{"formula": "N substituting for O, with F added, near the a-Al2O3/a-InGaZnO4 interface", "case": "a-InGaZnO4 side of interface 1, d = 6.5 Å", "xc": "HISS", "remark": "one site in one model; a metastable level in HSE06; the glass itself may hold the carrier; includes a wider rearrangement of the stack; its depth differs with its charge; the same calculation in HSE06 missed its lab check", "transition level above valence band of amorphous InGaZnO4 (+3/+2) [eV]": 3.35}
{"formula": "O vacancy with added N near the amorphous SiO2/amorphous InGaZnO4 interface (model 2)", "case": "a-InGaZnO4 side of interface 1, d = 1.2 Å", "xc": "HISS", "remark": "one site in one model; one charge is only metastable; the glass itself may hold the carrier; the same calculation in HSE06 missed its lab check", "transition level above valence band of amorphous InGaZnO4 (0/-1) [eV]": 3.58}